Computed values

DFT (PBEsol) run on TiCuZnCd (#47) (remark: doubtful) finished: mean magnitude of the group velocity on the Fermi surface = 3.197 10⁵ m/s
DFT (r2SCAN) run on Zr2AgAl (#123), +0.5% uniaxial strain along [110] finished: mean magnitude of the group velocity on the Fermi surface = 3.596 10⁵ m/s, E_strain = 0.099 meV/atom, applied uniaxial stress (σ > 0 for tension) = 0.498 GPa
LAK run on ScO (P63/mmc) (remark: doubtful) finished: mean magnitude of the group velocity on the Fermi surface = 3.553 10⁵ m/s
MS2 run on TiGe (#123) (remark: doubtful) finished: mean magnitude of the group velocity on the Fermi surface = 4.081 10⁵ m/s
sX-LDA run on SrLiCu2 (#166) finished: mean magnitude of the group velocity on the Fermi surface = 7.374 10⁵ m/s
hybrid DFT (HSE06) run on AlZn3 (#166), +3% biaxial strain in the (0001) plane (remark: doubtful) finished: mean magnitude of the group velocity on the Fermi surface = 15.01 10⁵ m/s
hybrid DFT (HSE06) run on ZrAuSn2 (#123), on the lattice of ZrAuGe2 (remark: doubtful) finished: mean magnitude of the group velocity on the Fermi surface = 7.228 10⁵ m/s
DFT (r2SCAN) run on Y2NiMg (#123), on the lattice of Y2NiZn (remark: doubtful) finished: mean magnitude of the group velocity on the Fermi surface = 4.149 10⁵ m/s